Simulation summary

FeNiCu$_2$ [#160] | r²SCAN | calculated band gap 0.00 eV
Ho2CuB8O16 [Pbam] | r²SCAN+U (remark: 4f levels left out) | calculated band gap 2.83 eV
Bi$_3$O$_4$At [#123] | HSE06 | calculated band gap 1.25 eV
Ag$_2$Te$_3$Se$_4$ [#15] | HSE06 | calculated band gap 0.00 eV
Fe$_2$CoIr$_9$ [#123] | r²SCAN | calculated band gap 0.00 eV
CmAtBr$_2$ [#12] | r²SCAN+rVV10 | calculated band gap 2.83 eV
Cr$_3$TiTe$_8$ [#166] | HSE06 | calculated band gap 0.00 eV
Li$_2$CaCeBr$_8$ [#2] | HSE06 | calculated band gap 2.25 eV